DFT results

Within r2SCAN, a Zn atom (bonded to 4 O; 2.75 Å from the defect) at interstitial H (charge -1; as a hydroxyl; nearest metals Zn at 2.5 Å, Zn at 2.5 Å, Zn at 2.6 Å, Zn at 2.7 Å and In at 2.9 Å) in amorphous indium-zinc oxide (1:5 In:Zn) (remark: not checked against measurements; a learned potential made the glass; it may ionize in a larger cell; metals trap two of the electrons, and in HSE06 such forms are almost never as stable as charge +1; includes a lasting rearrangement of the glass; without the cell's charged background, about 0.2 eV higher per unit of positive charge; with the core hole its sign may differ) is found to have an initial-state Zn 1s binding-energy shift (relative to its element's mean in the defect-free film) of -0.18 eV and an initial-state Zn 1s binding-energy shift (relative to the same atom without the defect) of 0.04 eV.